{"compound": "TiNi4Pt", "space_group": "F-43m", "method": "r2SCAN", "imaginary dielectric function ε2 (interband only) at 0.5 eV": 89, "imaginary dielectric function ε2 (interband only) at 0.75 eV": 100, "imaginary dielectric function ε2 (interband only) at 1 eV": 69, "imaginary dielectric function ε2 (interband only) at 1.25 eV": 43, "imaginary dielectric function ε2 (interband only) at 1.5 eV": 40, "imaginary dielectric function ε2 (interband only) at 2 eV": 29}
{"compound": "Y11Rh4Ga9", "space_group": "Cmmm", "method": "r2SCAN", "DOS at the Fermi level [per eV per atom]": 0.48}
{"compound": "USnBr6", "space_group": "P-1, No. 2", "method": "r²SCAN+rVV10", "elastic constant C45 [GPa]": -0.2, "elastic constant C46 [GPa]": 0.0, "elastic constant C56 [GPa]": 0.5}
{"compound": "PdPt3Sb8", "space_group": "R-3, No. 148", "method": "r2SCAN", "small-sphere absorption in water over the 400–700 nm range [μm²/μm³]": 7.9, "small-sphere absorption in water over the 700–1350 nm range [μm²/μm³]": 2.2}